First-principles data

[TM] monoclinic C₂H₄As₄ [Cc] (remark: doubtful): hole mass (harmonic mean over directions) = 1.269 m_e
[r2SCAN+D3(BJ)] monoclinic C₆H₉N₃S₂ [P2₁], at 0.5 gigapascals: hole mass (harmonic mean over directions) = 3.956 m_e
[vdW-DF2] triclinic C₆H₂B₂Cl₂O₄ [P1̄] (remark: doubtful): hole mass (harmonic mean over directions) = 2.234 m_e
[r2SCAN+D4] monoclinic C₆H₄ClNO [P2₁], +2% biaxial (100) strain at constant perpendicular cell length (remark: doubtful): hole mass (harmonic mean over directions) = 3.633 m_e